Calculated properties

r2SCAN+rVV10 run on AgTaO3 (space group R-3c), +4.5% uniaxial strain along [1-100] finished: E_strain = 5.604 meV atom⁻¹, uniaxial stress σ (positive in tension) = 5.708 GPa